Calculated properties

Formula; Symmetry; System; Functional; Remark; Result; experiment
β-Hg; -; -; DFT-PBE; doubtful: it relaxed to a cell whose proportions differ from the given one's by over 8%; "DOS within ~0.2 eV of EF 0.188 states/eV per atom; Fermi velocity averaged over the Fermi surface 9.092 10⁵ m/s"; -
ZrNb3C2N2; Pm; -; DFT-PBEsol; -; DOS within ~0.2 eV of EF 0.550 states/eV per atom; -
1T-TiSe2; P-3m1; -; rev-vdW-DF2; -; "DOS within ~0.2 eV of EF 0.310 states/eV per atom; Fermi velocity averaged over the Fermi surface 3.856 10⁵ m/s"; -
TiMoTe4; P-6m2, No. 187; +1.2% biaxial strain parallel to (0001); rVV10; -; "DOS within ~0.2 eV of EF 0.314 states/eV per atom; energy relative to the unstrained structure 2.599 meV atom⁻¹; ⟨σ∥⟩ (tension positive) 1.319 GPa"; -
Cd4ZnO5; I4/mmm, No. 139; -; DFT (r2SCAN); doubtful; DOS within ~0.2 eV of EF 0.021 states/eV per atom; -
NbCrCN; P3m1; on the lattice of NbMoCN; DFT (LDA); doubtful; "DOS within ~0.2 eV of EF 0.526 states/eV per atom; Fermi velocity averaged over the Fermi surface 2.232 10⁵ m/s"; -
TiNb2TaC4; P2/m; -; DFT-PBE; -; DOS within ~0.2 eV of EF 0.349 states/eV per atom; -
PtPd2NiSi4; Pm, No. 6; -; DFT-PBE; -; DOS within ~0.2 eV of EF 0.294 states/eV per atom; -
ScRh3B; Pm-3m, No. 221; -; SCAN; doubtful: the average over energy may be far from the value at the Fermi level itself, and can even change the other way; DOS within ~0.2 eV of EF 0.589 states/eV per atom; -
EuIn2Si2; P4mm, No. 99; +2.4% strain applied along the [001] axis; DFT-PBEsol; doubtful: the k-mesh, or the interpolation on it, may be too coarse; "DOS within ~0.2 eV of EF 0.434 states/eV per atom; spin polarization near EF 52.17 %"; -
TaNbN2; Pmm2, No. 25; -; DFT-PBEsol; -; DOS within ~0.2 eV of EF 0.062 states/eV per atom; -
GdPtHgMg; F-43m, No. 216; -; DFT (r2SCAN); -; "DOS within ~0.2 eV of EF 0.550 states/eV per atom; spin polarization near EF -1.03 %; largest on-site spin moment 7.086 Bohr magnetons"; -
tetrataenite (NiFe); -; initial space group P4/mmm; DFT-PBEsol; -; "DOS within ~0.2 eV of EF 0.646 states/eV per atom; Fermi velocity averaged over the Fermi surface 4.471 10⁵ m/s; spin polarization near EF -42.92 %; largest on-site spin moment 2.625 Bohr magnetons"; Fe0.5Ni0.5 (alloy, Fm-3m): ordered moment 2.54 μB (single crystal, for Fe, 300 K, disordered, neutron scattering)
VWSi4; C2/m; +1% biaxial strain in the (001) plane; DFT-PBE; -; "DOS within ~0.2 eV of EF 0.338 states/eV per atom; energy relative to the unstrained structure 3.342 meV atom⁻¹; ⟨σ∥⟩ (tension positive) 4.079 GPa"; -
ThCu2Sn2; P4/nmm, No. 129; +2% biaxial strain parallel to (001); DFT-PBEsol; doubtful; DOS within ~0.2 eV of EF 0.352 states/eV per atom; -
delta-NbH2; -; -; DFT-PBE; -; "DOS within ~0.2 eV of EF 0.336 states/eV per atom; Fermi velocity averaged over the Fermi surface 5.378 10⁵ m/s; VRH shear modulus G 81.50 GPa; Hill-averaged Young's modulus 212.4 GPa; C11 274.4 GPa; C12 132.2 GPa"; -